Computed values

formula	space group	case	functional	remark	⁶⁹Ga principal hyperfine coupling constant (smallest in magnitude) [MHz]	gallium-69 hyperfine parameter along the principal axis of second-strongest coupling [MHz]	gallium-69 hyperfine parameter along the principal axis of strongest coupling [MHz]
wurtzite gallium nitride	P63mc	rhenium replacing gallium (Re_{Ga}), charge +1, spin 1/2, about Cs symmetry, nucleus: Ga with 4 N at 1.93 to 1.98 Å, 3.28 Å from the atom with the most spin, mean of 2 alike	hybrid DFT (HSE06)	the isotropic part lacks core polarization	51.0	51.4	61.8